Simulation summary

According to LDA, a neutral Ni interstitial in Ni2AuInSb (P3m1) (45-atom cell) has a density of states within about 0.4 eV of the Fermi energy of 0.462 states/eV per atom.
At the HSE06 level, substitutional Pt on the Ru site (site 1 of 2) in Ru3Rh2CoAl6 (C2/m) (site fraction 1/6) shows a density of states within about 0.4 eV of the Fermi energy of 0.170 states/eV per atom.
According to HSE06, a (110)-oriented GaAlNAs surface (P2221) (10.7 Å thick film) has a valence band maximum below the vacuum level of 5.17 eV.
According to r2SCAN+D3(BJ), substitutional Sb on the S site (site 5 of 5) in Sr2B2S5 (P1) (site fraction 1/20) has a cell spin magnetic moment of 1 μB and a largest atomic spin magnetic moment of 0.194 μB.
At the PBEsol level, Ca4MgS5 (Immm) shows a computed widest gap in the density of states around E_F of 2.286 eV and a computed occupied-unoccupied gap of 2.286 eV.
At the rVV10 level, Co2CrS4 (P-42m) shows a density of states within about 0.4 eV of the Fermi energy of 0.742 states/eV per atom, a spin polarization P close to the Fermi level of 18.88 %, a Hill-averaged shear modulus G_H of 15.49 GPa, an E_VRH of 40.75 GPa, an elastic constant C11 of 126.6 GPa and an elastic constant C12 of 16.00 GPa.
According to r²SCAN, La8P4S3 (C2/m) has a ΔH_f of -1.98 eV atom⁻¹.
According to LDA, the (100) surface of TaMnPt2 (I4/mmm) (3.9 Å film) has a spin polarization P close to the Fermi level of -18.51 % and a largest atomic spin magnetic moment of 3.726 μB.